Formula & Space group & Method & Remark & Electronic contribution to the electro-optic coefficient r41 [pm/V] \\
\hline
TaMnFeGe & #216 & r2SCAN & signs depend on the cell's orientation & 0.08 \\